Simulation summary

alpha-lithium aluminium oxide, start: r²SCAN / GW (G₀W₀@r²SCAN) / theoretical E_g: 10.1 eV
Ba2NbO6Zr [P-6m2, No. 187], neutral vacant Zr site (Va_Zr) / r2SCAN / change in total cell magnetization due to one vacancy: 0.00 Bohr magnetons